Computed values

Pt-Cu-Ga compound Pt5Cu2Ga (space group Pbam), (100) surface, 13.4 Å thick layer
functional: DFT (r2SCAN)
surface energy: 1.9 J/m2

RuLaNAs (100) surface (space group P4/nmm), 8.1 Å thick layer
functional: r2SCAN+SOC
remark: doubtful: it includes the strain energy of another functional's geometry
surface energy: 1.3 J/m2

tetragonal YC2 (001) surface, 9.2 Å thick layer
functional: MS0
remark: doubtful: it includes the strain energy of another functional's geometry
surface energy: 1.1 J/m2

Ir-Ni compound IrNi (space group I41/amd), (100) surface, 5.4 Å thick layer
functional: TM
remark: doubtful: it includes the strain energy of another functional's geometry
surface energy: 3.3 J/m2

K2NbCl2Br4 (space group C2/m), (001) surface, 17.7 Å film
functional: DFT-LDA
remark: doubtful: it includes the strain energy of another functional's geometry
surface energy: 0.1 J/m2

zirconium selenide (Zr3Se2) (space group I4/mmm), (100) surface, 3.7 Å thick layer
functional: DFT (r2SCAN)
surface energy: 1.6 J/m2

B2 FeSi (110) surface, 5.8 Å thick layer
functional: MACE-MPA-0 (machine-learned potential)
surface energy: 1.8 J/m2

AlB5N6 (space group C2), (100) surface, 11.9 Å film
functional: DFT (PBEsol)
remark: doubtful: the cell isn't fully relaxed
surface energy: 2.4 J/m2

Ni2CuIn (space group I4/mmm), (100) surface, 7.7 Å film
functional: LDA (VWN)
remark: doubtful: it includes the strain energy of another functional's geometry
surface energy: 1.9 J/m2

Ni-Cu compound Ni2Cu (space group C2/c), (001) surface, 10.1 Å thick layer
functional: hybrid DFT (HSE06)
remark: doubtful: it includes the strain energy of another functional's geometry
surface energy: 1.1 J/m2

Mg-Ag-Ga compound MgAg3Ga3 (space group R-3m), (11-20) surface, 8.3 Å thick layer
functional: DFT (PBEsol)
surface energy: 0.9 J/m2

Np-Pd compound NpPd3 (space group P63/mmc), (0001) surface, 7.1 Å thick layer
functional: r2SCAN+SOC
remark: doubtful: it includes the strain energy of another functional's geometry
surface energy: 0.7 J/m2

La-Ir-Zn compound La5Ir2Zn5 (space group C2/m), (100) surface, 5.7 Å thick layer
functional: BLYP
remark: doubtful: it includes the strain energy of another functional's geometry
surface energy: 0.9 J/m2

Cd6Se5Te (10-10) surface (space group P31m), 19.6 Å thick layer
functional: PET-OMAD-S (machine-learned potential)
surface energy: 0.3 J/m2

hafnium nitride (Hf2N) (space group Pnnm), (001) surface, 6.4 Å thick layer
functional: HISS+SOC
remark: doubtful: it includes the strain energy of another functional's geometry
surface energy: 2.6 J/m2

AlIn2N2P (010) surface (space group Imm2), 10.0 Å thick layer
functional: mBEEF
remark: doubtful: it includes the strain energy of another functional's geometry
surface energy: -0.1 J/m2

strontium copper selenide (SrCu2Se2) (space group P-3m1), (11-20) surface, 10.3 Å thick layer
functional: DFT (PBEsol)
surface energy: 0.5 J/m2

Pd-Au compound Pd5Au (space group Cmmm), (100) surface, 7.8 Å thick layer
functional: r2SCAN+SOC
remark: doubtful: it includes the strain energy of another functional's geometry
surface energy: 1.7 J/m2

V-Sn compound VSn2 (space group I4/mcm), (101) surface, 10.3 Å thick layer
functional: HSEsol
remark: doubtful: it includes the strain energy of another functional's geometry
surface energy: 1.1 J/m2

Mn-Fe-Pt-Pd compound MnFe3PtPd (space group Pmm2), (110) surface, 8.5 Å thick layer
functional: DFT (r2SCAN)
surface energy: 1.8 J/m2

AlGa4P3Sb2 (010) surface (space group Cm), 4.0 Å thick layer
functional: HSEsol+SOC
remark: doubtful: it includes the strain energy of another functional's geometry
surface energy: 0.6 J/m2

PdBa2PH (100) surface (space group P21/m), 13.0 Å thick layer
functional: DFT (r2SCAN)
surface energy: 0.2 J/m2

LaZn4 (space group Cmcm), (100) surface, 12.5 Å film
functional: MACE-MPA-0 (machine-learned potential)
surface energy: 1.0 J/m2

Rh-Pt compound RhPt3 (space group Pm-3m), (111) surface, 4.5 Å thick layer
functional: DFT (PBEsol)
surface energy: 2.0 J/m2

hafnium zirconium vanadium nitride (HfZrVN3) (space group Imm2), (010) surface, 6.7 Å thick layer
functional: SevenNet-l3i5 (machine-learned potential)
surface energy: 1.4 J/m2

copper niobium oxide (CuNb2O6) (space group P-1), (100) surface, 3.6 Å thick layer
functional: hybrid DFT (HSE06)
remark: not the ground state
surface energy: 0.6 J/m2

Nb-Rh-Pt-Cu compound NbRhPtCu (space group I-4m2), (100) surface, 3.9 Å thick layer
functional: DFT (PBEsol)
surface energy: 2.7 J/m2

Mg-Rh compound Mg2Rh (space group Cmcm), (110) surface, 12.4 Å thick layer
functional: HISS
remark: doubtful: it includes the strain energy of another functional's geometry
surface energy: 1.4 J/m2

strontium calcium copper phosphide (SrCaCu2P2) (space group P-3m1), (11-20) surface, 4.0 Å thick layer
functional: hybrid DFT (HSE06)
remark: doubtful: it includes the strain energy of another functional's geometry
surface energy: 1.0 J/m2

ytterbium bromide (YbBr2) (space group Pbcn), (010) surface, 8.1 Å thick layer
functional: DFT (r2SCAN)
surface energy: 0.3 J/m2

U-Ni-Sn compound U2Ni2Sn (space group P4/mbm), (100) surface, 13.3 Å thick layer
functional: DFT-LDA
remark: doubtful: it includes the strain energy of another functional's geometry
surface energy: 1.9 J/m2

strontium nickel copper phosphide (Sr2NiCuP2) (space group P-6m2), (11-20) surface, 4.0 Å thick layer
functional: DFT (r2SCAN)
surface energy: 1.0 J/m2